{"formula": "K", "sg": "Im-3m", "case": "(111) surface, 7.6 Å film", "xc": "RPBE", "remark": "doubtful: it includes the strain energy of another functional's geometry", "surface energy [J/m²]": 0.1, "experiment": "K (bcc, Im-3m): mean surface energy 0.149 J/m²"}
{"formula": "Ti2NbN3(001) slab", "sg": "I4/mmm, tetragonal", "case": "thickness t = 6.4 Å", "xc": "PBEsol", "surface energy [J/m²]": 1.6}
{"formula": "CdSbS2Cl", "sg": "Pnma", "case": "(001) surface, 19.2 Å film", "xc": "MS2", "remark": "doubtful: it includes the strain energy of another functional's geometry", "surface energy [J/m²]": 0.3}
{"formula": "Ga2Al3P3As2(100) slab", "sg": "Imm2, orthorhombic", "case": "thickness t = 7.9 Å", "xc": "PBE", "surface energy [J/m²]": 0.7}
{"formula": "HfO2(100) slab", "sg": "P42/nmc, tetragonal", "case": "thickness t = 9.0 Å", "xc": "PBE", "surface energy [J/m²]": 1.4}
{"formula": "2H-Ag(0001) slab", "case": "thickness t = 11.8 Å", "xc": "EAM (force field)", "surface energy [J/m²]": 0.9, "experiment": "Ag (Fm-3m): mean surface energy 1.14 J/m² (crystal-vapor)"}
{"formula": "B1 PbSe(110) slab", "case": "thickness t = 13.2 Å", "xc": "PBE", "surface energy [J/m²]": 0.3}
{"formula": "α-Ti", "sg": "P63/mmc", "case": "(0001) surface, 6.8 Å film", "xc": "LDA", "surface energy [J/m²]": 2.3, "experiment": "Ti (P63/mmc): mean surface energy 1.7 J/m²"}
{"formula": "CdInAlO4(11-20) slab", "sg": "R3m, rhombohedral", "case": "thickness t = 8.3 Å", "xc": "MACE-MPA-0 (machine-learned potential)", "surface energy [J/m²]": 0.8}
{"formula": "RuCoSi2(001) slab", "sg": "P21, monoclinic", "case": "thickness t = 4.6 Å", "xc": "PBEsol", "surface energy [J/m²]": 2.2}
{"formula": "orthorhombic tridymite (SiO2)", "sg": "C2221", "case": "(110) surface, 4.4 Å film", "xc": "SevenNet-0+D3(BJ) (machine-learned potential)", "surface energy [J/m²]": 0.7, "experiment": "SiO2 (phase not stated): mean surface energy 0.2577 J/m² (powder, filler surface in air, sum of dispersion and polar components, gravimetric wetting measurement)"}
{"formula": "Cs3Rb3Cl3IBr2(010) slab", "sg": "Cmm2, orthorhombic", "case": "thickness t = 8.7 Å", "xc": "PBE", "remark": "doubtful: it includes the strain energy of another functional's geometry", "surface energy [J/m²]": 0.2}
{"formula": "TaAs(100) slab", "sg": "I41md, tetragonal", "case": "thickness t = 6.9 Å", "xc": "PBE", "surface energy [J/m²]": 2.2}
{"formula": "Mg3ZnO4(11-20) slab", "sg": "R-3m, rhombohedral", "case": "thickness t = 7.5 Å", "xc": "MACE-MPA-0 (machine-learned potential)", "surface energy [J/m²]": 1.9}
{"formula": "ZnSiSb2(11-20) slab", "sg": "R3m, rhombohedral", "case": "thickness t = 8.5 Å", "xc": "r²SCAN+SOC", "remark": "doubtful: it includes the strain energy of another functional's geometry", "surface energy [J/m²]": 0.5}
{"formula": "K4ZnPAs(11-20) slab", "sg": "R3m, rhombohedral", "case": "thickness t = 14.1 Å", "xc": "PBEsol", "surface energy [J/m²]": 0.3}
{"formula": "W5Mo", "sg": "Cmmm", "case": "(010) surface, 6.8 Å film", "xc": "PBE", "surface energy [J/m²]": 3.3}
{"formula": "Fe2As(100) slab", "sg": "P4/nmm, tetragonal", "case": "thickness t = 8.9 Å", "xc": "SevenNet-l3i5 (machine-learned potential)", "surface energy [J/m²]": 1.0}
{"formula": "Hf2CN(11-20) slab", "sg": "R-3m, rhombohedral", "case": "thickness t = 4.8 Å", "xc": "PBEsol", "surface energy [J/m²]": 3.7}
{"formula": "Hf2Au", "sg": "I4/mmm", "case": "(001) surface, 11.5 Å film", "xc": "PBEsol", "surface energy [J/m²]": 2.9}
{"formula": "Mg4S3Te(11-20) slab", "sg": "P3m1, trigonal", "case": "thickness t = 4.2 Å", "xc": "PET-OMat-S (machine-learned potential)", "surface energy [J/m²]": 0.3}
{"formula": "CoCuAl(100) slab", "sg": "I4mm, tetragonal", "case": "thickness t = 7.2 Å", "xc": "r2SCAN", "remark": "doubtful: it includes the strain energy of another functional's geometry", "surface energy [J/m²]": 2.4}
{"formula": "Ir2Se3", "sg": "Pbcn", "case": "(010) surface, 6.3 Å film", "xc": "PBEsol", "surface energy [J/m²]": 1.2}
{"formula": "Si2N2O", "sg": "Cmc21", "case": "(010) surface, 5.5 Å film", "xc": "PBE", "remark": "doubtful: it includes the strain energy of another functional's geometry", "surface energy [J/m²]": 2.0}
{"formula": "Cu3Au-type VPt3(111) slab", "case": "thickness t = 6.7 Å", "xc": "PBE", "remark": "doubtful: it includes the strain energy of another functional's geometry", "surface energy [J/m²]": 1.9}
{"formula": "TiNbRu4Al2(10-10) slab", "sg": "R-3m, rhombohedral", "case": "thickness t = 3.7 Å", "xc": "PET-OMat-S (machine-learned potential)", "surface energy [J/m²]": 2.6}
{"formula": "CuPt-type InGaP2(11-20) slab", "case": "thickness t = 6.1 Å", "xc": "LDA", "remark": "doubtful: it includes the strain energy of another functional's geometry", "surface energy [J/m²]": 0.9}
{"formula": "Al4GeO8(001) slab", "sg": "C2/m, monoclinic", "case": "thickness t = 15.2 Å", "xc": "PBE+D3", "remark": "doubtful: it includes the strain energy of another functional's geometry", "surface energy [J/m²]": 2.0}
{"formula": "MgSiN2(11-20) slab", "sg": "P3m1, trigonal", "case": "thickness t = 7.8 Å", "xc": "PBE", "surface energy [J/m²]": 0.9}
{"formula": "yuanjiangite (AuSn)", "case": "(11-20) facet, thickness t = 4.3 Å", "xc": "PET-MAD-S 1.6 (machine-learned potential)", "surface energy [J/m²]": 0.6}
{"formula": "Au2Cu2InSn(100) slab", "sg": "I4mm, tetragonal", "case": "thickness t = 8.0 Å", "xc": "PBEsol", "surface energy [J/m²]": 1.0}
{"formula": "PdPtSbBi", "sg": "P3m1", "case": "(11-20) surface, 6.3 Å film", "xc": "MACE-MPA-0 (machine-learned potential)", "surface energy [J/m²]": 0.7}